Ni segregant at the Ta-terminated Ir(111)/WC-type TaN(0001) coincidence interface, substituting on the most open Ir site, one solute atom per 1.02 nm², matched at 16:13 surface cells, rotated by 13.9°, TaN strained by 2.7% and 2.7% / r2SCAN (remark: not checked against measurements; an idealized interface, with no sites tried inside the TaN) / E_seg relative to a substitutional site in bulk Ir (negative if bound) -0.06 eV
reaction MoO2(acac)2(g) + 3 H2O(g) → Mo(s) + 7/2 C2H4(g) + 3 HCHO(g) + 3 O2(g), acac: acetylacetonate / ωB97M(2) with measured sublimation enthalpies (remark: the same calculation in ωB97M-V missed its lab check) / enthalpy change of the reaction at 298 K 18.88 eV
F diffusion from a deeper to a shallower site at Al/Ru-terminated RuAl(110), the most weakly bound atom of an adsorbed layer of 5.3 F atoms/nm² (4 per cell), with the others left on the surface, from its most stable site up to 2.15 Å deep to that on the surface / BEEF-vdW on rescaled rev-vdW-DF2 geometries (remark: not checked against measurements) / Ea (overall, without ZPE) 0.00 eV
amorphous-phase Zn2SiO4, reaction Zn-O + HF → Zn-F + H-O of one molecule with one Zn-O bond, at one 1.95 Å bond picked as typical, with the attacked Zn bonded to 4 O, and the leaving O to 1 Si and 2 Zn at angles of 109° and 135° to the bond / PBE0-D3(BJ) on r2SCAN+rVV10 geometries (remark: a learned potential made the glass; the attacked bond doesn't fully break; a higher saddle may lie on the way) / calculated Eg(Γ) at the transition state 4.89 eV
bilayer of GaSe-type GaInSe2 (Se-Ga-In-Se from the bottom) on ZrSe2 in AbC BccB stacking, sites lettered from the bottom, anions in capitals, strained to a common lattice / rev-vdW-DF2 with spin-orbit coupling (remark: not checked against measurements) / calculated band gap 0.4 eV
C in Fd-3m, Co on C's site, charge -1, spin 1, about C3v symmetry, nucleus: C with 4 C at 1.52 to 1.56 Å, 2.49 Å from the atom with the most spin, mean of 3 alike / DD-PBE0 on HSE06 geometries / isotropic ¹³C hyperfine coupling constant -4.52 MHz / ¹³C anisotropic hyperfine parameter b (A∥ = a + 2b) 0.70 MHz / local spin population from Voronoi analysis -0.003 electrons
interstitial Cu near the interface of HfO2/SiO2 on Si(001) (model 2), 2.4 Å into the amorphous SiO2 from interface 3, the second interface of SiO2 with HfO2, bonded to 2 O at charge +1, Fermi level at the VBM of Si, against fcc Cu / HISS (remark: one site in one model; a hybrid's energy for a metal is a doubtful reference; not checked against measurements) / defect formation energy in charge state +1 0.90 eV
bixbyite In2O3 in Ia-3, interstitial Ni, charge +4, no free-carrier scattering / PBEsol (partly with r2SCAN force constants) + T-matrix and Boltzmann transport (remark: the same calculation in r2SCAN missed its lab check on dopants that give free carriers; the defect's scattering is probably a little low) / lattice heat conductivity for 1 × 10¹⁷ defects per cubic centimetre at 300 K 12.8 W/m-K / lattice component of the thermal conductivity at 300 K with 1 × 10¹⁸ defects per cm³ 12.6 W/m-K / phononic thermal conductivity at 300 K with 1 × 10¹⁹ defects per cubic centimetre 11.4 W/m-K / phononic thermal conductivity at 300 K with 1 × 10²⁰ defects per cubic centimeter 7.33 W/m-K
the aqueous oxidation of the Ge-Ge bond of Ge(OH)F2-GeH3 (a cluster model of germanium) by HO2⁻, 3 further explicit waters, etchant at 1 mol/L, multistep oxidation / ωB97M-V/SMD//B3LYP-D4 (remark: this method missed its lab check; probably too high, as this functional overestimates saddles with a long O-O bond) / Gibbs energy of the second transition state relative to the separated reactants (Ge-O forms and O-O breaks, 25 °C) 46.9 kJ/mol
SiO2 on GaN(1-100), Si atom (bonded to 4 O at 1.58 to 1.67 Å; 2.8 Å from the defect's centre; 1.8 Å into the amorphous SiO2 from the interface) at an N vacancy with added 2 H (charge +3; 0.3 Å into the amorphous SiO2 from the interface) in a stack / PBEsol ΔSCF on HSE06 geometries (remark: atoms' shifts narrowly missed their lab check; one small model of the interface; atoms move off their sites; the passivant doesn't stay bonded at the defect; a lower structure may be missing; the frozen core made Si's shifts 12% too large in test molecules) / Si 2p BE shift vs. the same atom without the defect 1.57 eV / initial-state part of the defect-induced Si 2p BE shift (same atom, with vs. without the defect) 1.42 eV / final-state term of ΔEB(Si 2p) relative to the same atom in the defect-free model 0.15 eV
dried amorphous SiO2, with strained, exposed Si and 1.4 free OH per nm², surface Si atom (bonded to 4 O, and to Mo of the adsorbate; 1.4 Å below the adsorbate-free surface's top heavy atom) beside intact adsorbed Mo(C6H6)2, coverage 0.69 per nm² / r2SCAN+rVV10 (remark: one small patch, and a learned potential made the glass; the surface is metastable, as it has a lower form) / length of the shortest silicon–oxygen bond 1.70 Å / longest Si–O bond length 1.75 Å / r(Si_surf–Mo_ads) 2.96 Å
Ta2C in P-3m1, dissolved Ge, rich limits set by the pure elements or spontaneous vacancies, ignoring other compounds / optB86b-vdW on r2SCAN geometries (remark: the same calculation in r2SCAN missed its lab check) / equilibrium Ea for Ta-vacancy-assisted diffusion from the ground-state site, Ta-rich 8.55 eV / equilibrium activation energy for diffusion by the Ta vacancy mechanism, relative to its most stable site (C-rich limit) 7.25 eV
reaction HfCp(NH)Cl2* → HfCpCl2* + NH* on Hf/N-terminated HfN(100) / optB88-vdW//rev-vdW-DF2 (remark: the same calculation in rev-vdW-DF2 missed its lab check) / activation energy from the adsorbed reactant 1.55 eV
bare W(110), O atom (in ClOW; bonded to W, and to W of the surface) of reacted WOCl4 (split into ClOW (on W) and 3 × Cl (on W)), coverage 0.88 per nm² / r2SCAN ΔSCF on r2SCAN+rVV10 geometries (remark: not checked against measurements; other products may be lower) / ΔBE(O 1s) vs. O bonded to W in WOCl4(g) (adsorbate-free surface work function Φ added) -3.91 eV / O 1s BE shift, initial-state part (adsorbate-free surface WF added, reference: O bonded to W in gas-phase WOCl4) -1.26 eV / electronic relaxation part of the work-function-corrected oxygen 1s XPS shift vs. O attached to W in WOCl4 vapour (Φ of the adsorbate-free surface added) -2.65 eV
reaction SiH2Cl2* → SiH2Cl* + Cl* on Si-terminated IrSi(011) (axes b < a < c) precovered with 8.9 Cl per nm², 1.57 nm² cell / harmonic transition-state theory on r2SCAN+rVV10//rev-vdW-DF2 (remark: the same calculation in rev-vdW-DF2 missed its lab check on clean surfaces' barriers; the layer rearranges into a higher form than its reference, and a lower one may exist) / log10 kf(200 °C) in s⁻¹ 3.2 / log10 kf(300 °C) in s⁻¹ 4.6 / log10 kf(400 °C) in s⁻¹ 5.5 / log10 of the backward rate constant in site⁻¹ s⁻¹ at 300 °C and unit coverages 6.6 / log₁₀ of the reaction probability per gas-surface collision at 300 °C, without blocking by the layer -8.5
hydroxylated α-Al2O3(0001), with 15.3 bridging OH per nm², reaction O-WCl4* + H2O → O-WCl3(OH)* + HCl (co-reactant's ligand exchange; following O-H* + WCl5 → O-WCl4* + HCl; the grafted W is bonded to one O of the surface), 1.37 nm² cell / r2SCAN+rVV10 / Bader partial charge of the reacting tungsten atom at the transition state 2.43 e / Bader partial charge of the reacting chlorine atom at the transition state -0.73 e / Bader partial charge of the reacting oxygen atom at the transition state -1.20 e / Bader partial charge of the reacting hydrogen atom at the transition state 0.62 e
(CH3)3SiCl adsorbed on bare Cu(110), coverage 0.93 per nm², intact / r2SCAN+rVV10 / deformation energy of the surface 0.02 eV / adsorbate deformation energy 0.03 eV / E_int between the deformed adsorbate and surface -0.79 eV / nonlocal dispersion component of E_ads -0.39 eV
Mo diffusing along the (10-12)[1-210] STGB of hcp Ru / PBEsol (remark: the same calculation in r2SCAN missed its lab check) / solute segregation energy from the preferred site in bulk ruthenium (negative for binding) -0.29 eV
shorted metal-ferroelectric-metal structure of Pca2_1 ZrO2(001) with W(110) as top and bottom electrodes, 8 cation planes thick, bcc W strained to fit the film, abrupt single-domain model, polarization counted from cubic fluorite, with 1/2 O added for each outermost cation at its top interface, polarized toward the top interface / LDA on r2SCAN+rVV10 geometries (remark: not checked against measurements) / out-of-plane electric field Ez inside the film (negative if antiparallel to P) -1.4 MV/cm
amorphous In-Ga oxide (In:Ga = 3:1), O atom (of a hydroxyl; neighbours Ga at 1.95 Å (which has 3 O), In at 2.16 Å (5 O); H at 1.015 Å; 1.02 Å from the defect) at interstitial H (charge -1; as a hydroxyl; nearest metals Ga at 2.3 Å, In at 2.4 Å, Ga at 2.6 Å, In at 2.6 Å and In at 3.4 Å) / r2SCAN (remark: not checked against measurements; a learned potential made the glass; it may ionize in a larger cell; metals trap two of the electrons, and in HSE06 such forms are almost never as stable as charge +1; without the cell's charged background, about 0.2 eV higher per unit of positive charge; with the core hole its sign may differ) / O 1s binding energy shift in the initial-state approximation, relative to the O mean in the pristine film -0.07 eV / ΔEB(O 1s, initial state) with respect to the same site in the defect-free cell 0.45 eV
orthorhombic TiSi2 in Cmcm, solute Ru atoms, rich limits set by the pure elements or spontaneous vacancies, ignoring other compounds / optB86b-vdW on r2SCAN geometries (remark: not checked against measurements) / activation energy for interstitial diffusion at equilibrium under Ti-rich conditions, referenced to the most stable site 4.94 eV / activation energy for interstitial diffusion at equilibrium under Si-rich conditions, referenced to the most stable site 4.09 eV
AbbA BaaB AbbA BaaB-stacked 4-layer GaS, sites lettered from the bottom, anions in capitals / optB86b-vdW (remark: not checked against measurements) / site-averaged electrostatic potential difference φ_2 − φ_1 (layers indexed bottom to top) 7.5 mV / site-averaged electrostatic potential difference φ_3 − φ_2 (layers indexed bottom to top) 0.0 mV / site-averaged electrostatic potential difference φ_4 − φ_3 (layers indexed bottom to top) -7.5 mV
Ge dangling bond (backed by three O) with added NH2 near the interface of GeO2 on Ge(001), 3.6 Å into the amorphous GeO2 from interface 2 / HSE06 (remark: one site in one model; a nearby site is lower; a lower state of another sort isn't counted; the site was built around H, so may be tight; a lower structure may be missing; not checked against measurements) / passivation reaction energy (exothermic negative), exchanging atoms with N2 and H2 gas molecules, Fermi level at mid-gap of germanium -2.08 eV / defect passivation energy with NH3 as the reactant and 1/2 H2 as the byproduct (Fermi energy at the center of the germanium bandgap, negative if exothermic) -0.97 eV
4H-SiC in P63mc, phosphorus substitutional on silicon neighboring a chlorine substitutional on carbon, 4H polytype, charge -1, spin 1/2, on the hexagonal site of C and the quasi-cubic site of Si, about C1 symmetry, nucleus: P with 3 C at 1.80 to 1.81 Å and 3 Si at 2.47 to 2.48 Å, part of the defect, 4.19 Å from the atom with the most spin / HSE06 / local spin population from Voronoi analysis 0.004 electrons / Np↑ − Np↓ in the atom's PAW sphere 0.002 electrons / Nd↑ − Nd↓ in the atom's PAW sphere 0.001 electrons